Calculated properties

Calculations on Ti2CBi (P63/mmc) with r2SCAN (remark: metallic, and in good metals electrons carry most of the heat) yield a Pugh's ductility index (B/G) of 2.28, a longitudinal speed of sound of 4.87 km s⁻¹, a transverse acoustic velocity of 2.56 km s⁻¹, an average sound velocity of 2.86 km s⁻¹, a Debye temperature of 339 K and a minimum lattice thermal conductivity of 0.88 W m⁻¹ K⁻¹.
Calculations on Hf4IrSi (P4/mcc) with r2SCAN yield a closest Ir–Ir contact distance of 2.73 Å, a closest Si–Si contact distance of 2.73 Å and a closest Hf–Ir contact distance of 2.78 Å.